Computed values

Task: estimate the HSE06 result for Cs2KGaF6 (Fm-3m).
Answer: theoretical direct gap E_g^dir 8.86 eV

Q: What does PBE give for SnP2O6 (C2)?
A: The net magnetic moment μ is 0.00 Bohr magnetons per atom.

Q: What does r2SCAN give for Li3CrN2 (Ibam)?
A: The theoretical energy gap is 0.00 eV.

Task: estimate the r2SCAN result for CsAu2As (Pnma).
Answer: net magnetic moment μ 0.00 Bohr magnetons per atom

Q: What does HSE06 give for Ba3Zr3O6N2 (C2/m)?
A: The theoretical direct gap E_g^dir is 3.33 eV.

Q: What does r2SCAN give for InAs?
A: The formation energy is -0.39 eV/atom.
Experiment gives it a formation enthalpy of -57.8 kJ/mol.

Task: estimate the r²SCAN+rVV10 result for TlAgCdSe2 (Pnma).
Answer: bulk modulus B_0 40 GPa

Q: What does PBE give for CsPt2S3 (R-3m)?
A: The mean atomic volume is 26.9 Å^3/atom.

Task: estimate the PBE result for K2Li3InS4 (P42/mcm).
Answer: mean atomic volume 23.0 Å^3/atom

Q: What does HSE06 give for NaGaH4 (C2221)?
A: The theoretical direct gap E_g^dir is 5.81 eV.

Task: estimate the r2SCAN result for B33 TiNi.
Answer: shear modulus of elasticity 45 GPa and Young's modulus 124 GPa
As measured, TiNi (austenite, Pm-3m) has a Young's modulus of 83 GPa (approximate). As measured, TiNi (phase not stated) has a shear modulus of 27 GPa (parent (austenite) phase).

Task: estimate the PBE result for LaSF (P4/nmm).
Answer: crystallographic density D_x 5.46 g/cm^3, energy relative to competing phases -39 meV per atom and cohesive energy per atom 5.92 eV/atom
In experiments on it, the density is 5.581 g/cm³ (tetragonal PbFCl type, X-ray density).

Q: What does PBE give for SnBrCl (Pnma)?
A: The formation energy is -0.92 eV/atom.

Task: estimate the r²SCAN+D4 result for As3PTe2S3 (P21/m).
Answer: theoretical direct gap E_g^dir 1.44 eV

Q: What does r2SCAN give for Li3Sb5O13 (R3)?
A: The crystallographic density D_x is 5.12 g/cm^3, the energy relative to competing phases is 51 meV per atom and the cohesive energy per atom is 4.29 eV/atom.

Task: estimate the r2SCAN result for NaTlCrCl4 (Pmmm).
Answer: formation energy -1.41 eV/atom

Task: estimate the PBE result for Cs2AuSb (Fm-3m).
Answer: net magnetic moment μ 0.50 Bohr magnetons per atom

Task: estimate the HSE06 result for AgSbS2 (C2/c).
Answer: theoretical energy gap 1.16 eV
Experimentally, AgSbS2 (phase not stated) has a band gap of 1.73 eV.

Q: What does r2SCAN give for LuAcWO6 (P21/m)?
A: The theoretical energy gap is 2.88 eV.

Q: What does r²SCAN+rVV10 give for Mn3Cd3As2Te3 (Imm2) (remark: the magnetic order is undecided)?
A: The maximum local magnetic moment is 4.31 μB, the saturation magnetization is 0.19 T and the energetic preference for ferromagnetism over the lowest-lying alternative ordering is -317 meV per magnetic atom.

Q: What does r²SCAN with spin-orbit coupling give for ScPdAs (F-43m)?
A: The spin-orbit split-off energy Δ_SO (r2SCAN) is 0.196 eV, the VBM spin splitting (r2SCAN) is 0.000 meV, the r2SCAN spin splitting at the conduction band minimum is 1 meV, the r2SCAN Rashba coefficient α_R at the CBM is 0.08 eV Å and the fraction of the CBM spin texture along a single axis (r2SCAN) is 50 %.

Q: What does r²SCAN+rVV10 give for Ni2Se3S (R-3) (non-spin-polarized)?
A: The mean atomic volume is 16.5 Å^3/atom.

Task: estimate the r²SCAN+U result for MnBO3 (C2/c).
Answer: bulk modulus B_0 162 GPa

Task: estimate the r²SCANh result for thortveitite-type Cd2As2O7.
Answer: formation energy -1.43 eV/atom